Calculated properties

Q: What does r²SCAN ΔSCF on r²SCAN+rVV10 geometries give for a surface Zr atom (bonded to 6 O, and to N of the adsorbate; 1.5 Å below the adsorbate-free surface's top heavy atom) beside reacted Hf(NEtMe)4 (turned into C12H33HfN4 (with H from the slab, on O and Zr)) on hydroxylated monoclinic ZrO2(-111), with 4.5 bridging OH per nm² (coverage 0.75 per nm²) (remark: its lab check passed, but had no case like this; its calibration, in a metal, may not carry over; other products may be lower; less sure for a transition metal in a compound)?
A: The Zr 3d5/2 XPS binding energy referred to the vacuum level of the surface before adsorption and calibrated to a single measured peak is 186.22 eV.